Simulation summary

Task: estimate the PET-MAD-S 1.6 (machine-learned potential) result for AgZn2Ga (R3m) (+1.12% shear strain between [1-100] and [11-20]).
Answer: elastic strain energy 0.100 meV per atom and shear stress component 0.177 GPa

Task: estimate the PET-OMAD-S (machine-learned potential) result for cubic CdO2 ((110)-plane biaxial strain: -1.2%).
Answer: elastic strain energy 1.789 meV per atom and mean biaxial stress (tension positive) -1.884 GPa

Task: estimate the r2SCAN result for Hg2S5SeZn4 (No. 160) ((0001)-plane biaxial strain: +2%).
Answer: elastic strain energy 6.257 meV per atom and mean biaxial stress (tension positive) 2.218 GPa

Q: What does GFN1-xTB (tight binding) give for 2H-Se2W (under +5.4% shear between [11-20] and [0001])?
A: The elastic strain energy is 2.633 meV per atom and the shear stress component is 0.747 GPa.